First-principles data

Cd2ZnSe2Te (I-4m2, No. 119) by GW (G0W0@r2SCAN) -> calculated energy gap 1.65 eV
In8Bi2AsP3 (Pm, No. 6) by HSEsol+SOC -> electronic density of states near the Fermi level (within about 0.4 eV) 0.291 states/eV per atom
MoIrRu3Ni3 (P-4m2) by HSE -> volume per atom 12.6 Å3/atom
Fe2PtPdNi4 (P4/mmm, No. 123) by r²SCAN -> total magnetic moment per atom 1.30 μB per atom
Ti2Si (I4/mcm, No. 140) by MS-B86bl -> electronic density of states near the Fermi level (within about 0.2 eV) 0.475 states/eV per atom
K2ZrTaN6 (P4/mmm, No. 123), P4/mmm configuration, 33% heteroatomic pairs by HSEsol -> electronic density of states near the Fermi level (within about 0.4 eV) 0.795 states/eV per atom
Zr2NbSnS8 (P2/m, No. 10) by r2SCAN+D3(BJ) -> bulk modulus K 39 GPa
Ba2SnTe3 (C2/c, No. 15) by LDA (remark: doubtful) -> hole eff. mass (directional harmonic avg.) 0.975 m_0
Ca2Pd3AgGa4 (P-4m2, No. 115), +0.5% (001) biaxial strain by r²SCAN -> electronic density of states near the Fermi level (within about 0.2 eV) 0.514 states/eV per atom, mean in-plane stress σ∥ (positive = tensile) 0.227 GPa
MgNi2B2 (I4/mmm) by HSE12s -> frequency of the lowest Γ-point optical mode (negative values denote imaginary frequencies) 211.6 cm-1
CaCoGe (P4/nmm, No. 129) by HSE (remark: without LO-TO splitting) -> top zone-centre optical mode 280 cm-1
NbGaF3 (Pm-3m) by SevenNet-l3i5 (machine-learned potential) (remark: doubtful: the cell is unstable against strain in DFT) -> second-order elastic constant C11 137.3 GPa, second-order elastic constant C12 50.40 GPa, second-order elastic constant C44 -5.15 GPa